{"formula": "a-InGaZnO (In:Ga:Zn = 5:1:3)", "case": "O atom (bonded to 3 In and 1 Zn at 2.01 to 2.18 Å), pristine, quenched model 5", "xc": "HSE06 on r2SCAN geometries", "remark": "such values missed their lab check; a learned potential made the glass", "quadrupole coupling C_Q of ¹⁷O [MHz]": -1.86}
{"formula": "MoSi2", "sg": "I4/mmm", "case": "interstitial Mo (Mo_i), interstitial void site, not a split interstitial, lowest-energy configuration found", "xc": "r2SCAN + dilute-defect thermodynamics", "remark": "not checked against measurements; may not be converged with the cell's size", "effective (Arrhenius) formation energy at 300 °C (stoichiometric crystal) [eV]": 10.11, "effective (Arrhenius) formation energy at 300 °C (0.2 at.% excess Mo) [eV]": 6.57, "effective (Arrhenius) formation energy at 300 °C (0.2 at.% excess Si) [eV]": 12.50}
{"formula": "adsorbed Ni5 cluster on otherwise adsorbate-free wurtzite ZnO(10-10)", "case": "most stable cluster geometry obtained, surface reaction not included", "xc": "PBEsol", "remark": "the same calculation in r2SCAN+rVV10 missed its lab check; the intact adatom is only metastable", "binding energy per atom against isolated adatoms (positive if bound) [eV]": 1.02, "energy to detach one atom as an isolated adatom [eV]": 1.65}
{"formula": "cubic ZnSe", "case": "selenium–zinc divacancy (V_Se–V_Zn), lowest-energy configuration for each charge state", "xc": "r2SCAN", "remark": "not checked against measurements", "transition level above valence band (0/-2) [eV]": 1.64, "pressure coefficient of the transition level's height above the valence band (0/-2) [meV/GPa]": -132, "pressure coefficient of the transition level's depth below the conduction band (0/-2) [meV/GPa]": 198}
{"formula": "SiO2(101) (α-cristobalite, 4.9 single silanols/nm²)", "case": "band of the torsion of OH bonded to Si (one mode per cell) at the reacting site after the step Hf-O-H* + AlMe3 → Hf-O-AlMe2* + CH4 (earlier: HfCl4 binds at O-H and loses Cl as HCl, then H2O replaces the grafted group's Cl with OH, releasing HCl (three times)), slab model with a cell area of 1.6 nm²", "xc": "rev-vdW-DF2", "remark": "such values missed their lab check in r2SCAN+rVV10; the product may have lower forms", "harmonic wavenumber [cm-1]": 853}
{"formula": "pristine Ge(100) in the p(2×2) asymmetric-dimer structure", "case": "band of the symmetric C-H stretch of CH3 bonded to N (5 modes per cell) at the reacting site after the step Hf(NMe2)4 → Hf(NMe2)3* + NMe2*, slab model with a cell area of 1.3 nm²", "xc": "PBEsol", "remark": "not checked against measurements; another conformer than in r2SCAN+rVV10; the product may have lower forms", "infrared intensity (per cell, field normal to the surface) [km/mol]": 87}
{"formula": "amorphous In-Ga oxide (In:Ga = 2:1)", "case": "In atom (bonded to 5 O; 2.59 Å from the defect) at an O vacancy holding one H (charge -1; as H on metal; the missing O was bonded to 2 In and 1 Ga; nearest metals In at 1.6 Å, Ga at 1.8 Å, In at 2.2 Å, In at 3.5 Å and In at 3.5 Å)", "xc": "HSE06 on r2SCAN geometries", "remark": "such values missed their lab check, which had only other elements; a learned potential made the glass; it may ionize in a larger cell; metals trap two of the electrons, and in HSE06 such forms are almost never as stable as charge +1", "quadrupole coupling C_Q of ¹¹⁵In [MHz]": -309}
{"formula": "clean (001) face of HfO2 in the monoclinic phase", "case": "Si atom (bonded to N and 3 C; Si-N 1.75 Å, Si-C 1.86 to 1.88 Å) of intact adsorbed SiMe3(NHSiMe3), areal coverage of 0.95 per square nanometer", "xc": "HSE06 ΔSCF on r2SCAN+rVV10 geometries", "remark": "not checked against measurements; the surface is metastable, as it has a lower form; at best metastable, as a reacted form is lower; a bond of the surface opens", "core-level Si 2p3/2 binding-energy shift (relative to Si bonded to N and 3 C in gaseous SiMe3(NHSiMe3)) [eV]": -0.07}
{"formula": "initially bare Rh(111), after adsorbing 4.0 I per nm²", "case": "0.75 nm² cell", "xc": "rev-vdW-DF2//r2SCAN+rVV10", "remark": "r2SCAN+rVV10 missed its lab check on level shifts; r2SCAN+rVV10's magnetism here may be an artefact", "work function [eV]": 4.45, "change in work function from the unmodified surface [eV]": -1.00}
{"formula": "the reaction Ni(tmeda)Cl* + Al(CH3)3Cl* → Ni(tmeda)(CH3)Cl* + Al(CH3)2Cl* on Al/Ni-terminated NiAl(110)", "case": "tmeda: tetramethylethylenediamine", "xc": "harmonic transition-state theory on RPBE//rev-vdW-DF2", "remark": "a bond is so stretched that an adsorbate may be little more than its pieces; only an estimate, as no saddle converged; further bonds break past the saddle", "log10 of the backward rate constant in s⁻¹ (300 °C, per site at unit coverages)": -0.2}
{"formula": "surface reaction CH3OH_ads → CH3O_ads + H_ads on Mo(321) with 6.3 × 10¹⁴ cm⁻² of preadsorbed I", "case": "periodic surface cell of 1.11 square nanometres", "xc": "optB88-vdW//rev-vdW-DF2", "remark": "the same calculation in rev-vdW-DF2 missed its lab check on clean surfaces' barriers; the layer rearranges into a higher form than its reference, and a lower one may exist", "activation barrier from the adsorbed reactant [eV]": 0.53, "reverse activation barrier from the separately adsorbed products [eV]": 1.73, "energy of the transition state less that on the clean surface, both relative to the gas [eV]": 0.48}
{"formula": "layered hexagonal (held flat) GaN with Zn on 37.5% of the cation sites and W on 12.5% of the cation sites", "case": "stress-free, one quasi-random Ga24Zn18W6N48 cell", "xc": "r2SCAN", "remark": "not checked against measurements; a structure has almost no gap, so the k-mesh may be too coarse; an electronic state is unsure", "energy relative to the wurtzite phase [meV per formula unit]": 225.9}
{"formula": "rocksalt MgO/ZnO (001) superlattice", "case": "1:1 cation layers per repeat, no external stress", "xc": "PBEsol", "remark": "not checked against measurements", "energy relative to 0.5 rock-salt MgO + 0.5 wurtzite ZnO [meV per formula unit]": 95.8}
{"formula": "the gas-phase ligand exchange HfF4 + BBr3 → HfBrF3 + BBr2F", "xc": "transition-state theory with Eckart tunneling on PW6B95-D3(BJ)//ωB97X-D3(BJ)", "remark": "not checked against measurements; part of the path wasn't followed, so the barrier may be higher; overstated, as the saddle lies below the reactants", "log10 of the rate constant in cm³ molecule⁻¹ s⁻¹ (100 °C, high-pressure limit)": -13.2, "log10 of the rate constant in cm³ molecule⁻¹ s⁻¹ (200 °C, high-pressure limit)": -13.4, "log10 of the rate constant in cm³ molecule⁻¹ s⁻¹ (300 °C, high-pressure limit)": -13.6, "log10 of the rate constant in cm³ molecule⁻¹ s⁻¹ (400 °C, high-pressure limit)": -13.6}
{"formula": "reaction Cr(C6H6)(CO)2⁺(g) → Cr(C6H6)(CO)⁺(g) + CO(g)", "xc": "ωB97M-V//ωB97X-D3(BJ)", "remark": "not checked against measurements", "dissociation energy at 0 K [eV]": 0.48}
{"formula": "amorphous InGaZnO4", "case": "H atom (neighbours Zn at 1.69 Å (which has 4 O), In at 1.83 Å (5 O); nearest O at 2.58 and 2.60 Å) at an O vacancy holding one H (charge -1; as H on metal; the missing O was bonded to 3 In and 1 Zn; nearest metals In at 2.1 Å, In at 2.1 Å, In at 2.4 Å, Zn at 2.4 Å and Zn at 3.0 Å)", "xc": "LAK on r2SCAN geometries", "remark": "such values missed their lab check, which had only other elements; a learned potential made the glass; it may ionize in a larger cell; metals trap two of the electrons, and in HSE06 such forms are almost never as stable as charge +1", "quadrupole coupling C_Q of ²H [MHz]": 0.049, "field-gradient asymmetry η": 0.74}
{"formula": "wurtzite AlN", "sg": "P63mc", "case": "C-Zr pair (C_N–Zr_Al), q = +1, S = 1/2, approximately C_3v symmetry", "xc": "r2SCAN on HSE06 geometries", "net spin on all the Al atoms [electrons]": 0.02, "net spin on all the C atoms [electrons]": 0.64, "net spin on all the N atoms [electrons]": 0.20, "net spin on all the Zr atoms [electrons]": 0.14}
{"formula": "O at the Al(111)/TiN(111) coincidence interface with Ti-terminated TiN", "case": "most stable interstitial site, 0.90 nm² per solute atom, 13:12 coincidence of surface unit cells, 16.1° in-plane rotation, strain in TiN of -1.7% and -1.7%", "xc": "r2SCAN", "remark": "not checked against measurements; an idealized interface, with no sites tried inside the TiN", "segregation energy from an interstitial site in bulk Al (negative if bound) [eV]": -0.44}
{"formula": "a shorted capacitor of polar (Pca21) Hf0.5Zr0.5O2 (001) between O-ended RuO2(100) electrodes", "case": "8 cation planes thick, ordered alloy, rutile RuO2 strained to fit the film, abrupt single-domain model, polarization counted from cubic fluorite, with 1/2 O removed for each outermost cation at its top interface, polarized away from the top interface", "xc": "PBEsol with a finer k-mesh on r2SCAN+rVV10 geometries", "remark": "the same calculation in HSE06 missed its lab check; sensitive to spin", "electron barrier (interface that the polarization points away from) [eV]": 1.84, "electron barrier (interface that the polarization points toward) [eV]": 1.48, "hole barrier (interface that the polarization points away from) [eV]": 2.19, "hole barrier (interface that the polarization points toward) [eV]": 2.55}
{"formula": "gas-phase dissociation NbF5(NCMe)⁺ (rearranged) → NbF5⁺ + MeCN", "case": "NCMe: acetonitrile", "xc": "ωB97M-V//ωB97X-D3(BJ)", "remark": "not checked against measurements", "dissociation energy at 0 K [eV]": 2.42}
{"formula": "indium gallium oxide (amorphous, 3 In per 1 Ga)", "case": "O atom (bonded to 2 In and 1 Ga at 1.82 to 2.20 Å), pristine, quenched model 7", "xc": "r2SCAN", "remark": "such values missed their lab check; a learned potential made the glass", "quadrupole coupling C_Q of ¹⁷O [MHz]": 3.65, "field-gradient asymmetry η": 0.86}
{"formula": "hydroxylated alpha-Al2O3 (0001) carrying 15.3 × 10¹⁴ bridging OH/cm²", "case": "band of the bend of OH bonded to two Al (the lower in wavenumber of 2 such; 2 modes per cell) at the reacting site before the step O-H* + Ru(EtCp)2 → O-Ru(EtCp)* + EtCpH, slab model with a cell area of 1.4 nm²", "xc": "PBEsol", "remark": "not checked against measurements; less sure, as it couples to atoms that were held; rough, from few k-points", "infrared intensity (per cell, summed over both in-plane directions) [km/mol]": 680}
{"formula": "adsorbate-free β-Si3N4(0001)", "case": "C atom (in C10H29N5Ta; bonded to 3 H and N; C-N 1.51 Å; one of 2 alike) of reacted Ta(NMe2)5 (split into C8H23N4Ta (on N and Si), H (on N) and C2H6N (on Si)), areal coverage of 0.67 per square nanometer", "xc": "r2SCAN ΔSCF on r2SCAN+rVV10 geometries", "remark": "not checked against measurements; the surface is metastable, as it has a lower form; other products may be lower", "core-level C 1s binding-energy shift (relative to C bonded to 3 H and N in gaseous Ta(NMe2)5) [eV]": -0.30, "initial-state part of the C 1s shift (relative to C bonded to 3 H and N in gaseous Ta(NMe2)5) [eV]": 0.89, "final-state (screening) part of the C 1s shift (relative to C bonded to 3 H and N in gaseous Ta(NMe2)5) [eV]": -1.19}
{"formula": "protonolysis reaction Ta(OH)2I3(g) + H2O(g) → Ta(OH)3I2(g) + HI(g)", "xc": "ωB97M-V//ωB97X-D3(BJ)", "Eckart tunneling factor at the highest transition state (100 °C)": 1, "Eckart tunneling factor at the highest transition state (200 °C)": 1, "Eckart tunneling factor at the highest transition state (300 °C)": 1, "Eckart tunneling factor at the highest transition state (400 °C)": 1}
{"formula": "Si-terminated bare CoSi2(111) surface (outermost trilayer Si-Co-Si)", "case": "Cl atom (in Cl5W; bonded to W, and to Si of the surface; one of 2 alike) of reacted WCl6 (split into Cl5W (on Co and Si) and Cl (on Si)), areal coverage of 0.91 per square nanometer", "xc": "RPBE ΔSCF on r2SCAN+rVV10 geometries", "remark": "its lab check passed, but had no case like this; other products may be lower", "core-level Cl 2p3/2 binding energy (from the Fermi level, calibrated to one measured line) [eV]": 198.97}
{"formula": "Si(001) channel with La-doped HfO2/SiO2 as gate dielectric", "case": "Hf atom (bonded to 6 O at 2.03 to 2.11 Å; 5.3 Å into the amorphous HfO2 from the SiO2/HfO2 interface nearest the channel's lower face) in a stack", "xc": "PBEsol ΔSCF on HSE06 geometries", "remark": "atoms' shifts narrowly missed their lab check; one small model of the interface; a final state kept from drawing electrons into an empty level; the frozen core made Hf's shifts 21% too large in test molecules", "core-level Hf 4f binding-energy shift (relative to the mean line inside the amorphous HfO2) [eV]": -0.32, "initial-state part of the Hf 4f shift (relative to the mean line inside the amorphous HfO2) [eV]": -0.33, "final-state (screening) part of the Hf 4f shift (relative to the mean line inside the amorphous HfO2) [eV]": 0.01}
{"formula": "bilayer of GaSe-type In2SSe (S-In-In-Se from the bottom) on GaSe-type In2SSe (Se-In-In-S from the bottom) midway between AbbA BaaB and AbbA CbbC stacking", "case": "anion positions in capital letters, lowest atomic plane first", "xc": "optB86b-vdW", "remark": "not checked against measurements; sensitive to the choice of valence shells", "energy relative to AbbA BaaB stacking [meV per unit cell]": 20.34, "interlayer spacing between the facing atomic planes [Å]": 3.051}
{"formula": "gas-phase ligand exchange Cu(P(CH3)3)(acac) + AlCl3 → Cu(P(CH3)3)Cl + Al(acac)Cl2", "case": "acac: acetylacetonate", "xc": "PW6B95-D3(BJ)//ωB97X-D3(BJ)", "remark": "not checked against measurements", "reaction enthalpy at 298 K [kJ/mol]": -185.7}
{"formula": "SiO2/Si(001) (model 2)", "case": "Si atom (bonded to 2 O at 1.60 to 1.62 Å, 1 H at 1.69 Å and 1 Si at 2.26 Å; bonded to the added H; 0.4 Å into the amorphous SiO2 from the interface) at interstitial H (charge +1; 0.3 Å into the Si from the interface) in a stack", "xc": "HSE06 ΔSCF", "remark": "atoms' shifts narrowly missed their lab check; one small model of the interface; the frozen core made Si's shifts 12% too large in test molecules", "core-level Si 2p binding-energy shift (relative to the same atom without the defect) [eV]": 1.02}
{"formula": "gallium zinc oxide (amorphous, 1 Ga per 2 Zn)", "case": "O atom (bonded to 2 Ga and 1 Zn; 2.50 Å from the defect) at an O vacancy (charge +2; the missing O was bonded to 2 Ga and 1 Zn; nearest metals Zn at 2.8 Å, Ga at 2.9 Å, Ga at 3.0 Å, Zn at 3.0 Å and Ga at 3.3 Å)", "xc": "r2SCAN", "remark": "such values missed their lab check; a learned potential made the glass; includes a lasting rearrangement of the glass", "quadrupole coupling C_Q of ¹⁷O [MHz]": 3.98, "field-gradient asymmetry η": 0.54}
{"formula": "amorphous Ga2O3", "case": "O atom (bonded to 3 Ga; 3.63 Å from the defect) at interstitial H (charge -1; as a hydroxyl; nearest metals Ga at 2.3 Å, Ga at 2.3 Å, Ga at 2.4 Å, Ga at 2.5 Å and Ga at 2.9 Å)", "xc": "r2SCAN", "remark": "not checked against measurements; a learned potential made the glass; metals trap two of the electrons; includes a lasting rearrangement of the glass; without the cell's charged background, about 0.2 eV higher per unit of positive charge; with the core hole its sign may differ", "initial-state O 1s binding-energy shift (relative to its element's mean in the defect-free film) [eV]": 0.24, "initial-state O 1s binding-energy shift (relative to the same atom without the defect) [eV]": 0.09}
{"formula": "stibnite (Sb2S3)", "case": "Co in an interstitial position (Co_i)", "xc": "r2SCAN+rVV10", "distance from the Co atom to its nearest neighbour, S (charge +2) [Å]": 2.27, "distance from the Co atom to its nearest neighbour, S (charge +1) [Å]": 2.23, "distance from the Co atom to its nearest neighbour, S (charge -3) [Å]": 2.17, "distance from the Co atom to its nearest neighbour, S (charge -5) [Å]": 2.16}